Simulation summary

* filled skutterudite BaRu4Sb12, Ni incorporated on the Ru sublattice, 1 in every 8 substituted: PET-OMat-S (machine-learned potential) substitutional energy -0.09 eV
* WMoS3Se, Br incorporated on the Se sublattice in a sheet, 1 in every 6 substituted: r2SCAN meta-GGA (remark: doubtful) substitutional energy 1.37 eV
* WPd12 in Im-3, #204, Co incorporated on the Pd sublattice, 1 in every 24 substituted: DFT (PBEsol) substitutional energy 0.55 eV
* Ag3In in C2/m, #12, Ge incorporated on the In sublattice, 1 in every 8 substituted: DFT-LDA (remark: doubtful: it includes the strain energy of another functional's geometry) substitutional energy 0.65 eV
* AlB2 in P6/mmm, #191, Si incorporated on the Al sublattice, 1 in every 8 substituted: r2SCAN+D3(BJ) substitutional energy 2.25 eV
* stannite-type Cu2ZnSiTe4, Ag incorporated on the Si sublattice, 1 in every 5 substituted: r2SCAN+rVV10 substitutional energy 0.77 eV
* Zr3AlC2 MAX phase, Pd incorporated on the Al sublattice, 1 in every 6 substituted: r2SCAN meta-GGA substitutional energy 0.05 eV
* Mg3BN3 in P4/mmm, Be substituting for B, 1 in 8: SOGGA (remark: doubtful) substitutional energy 0.79 eV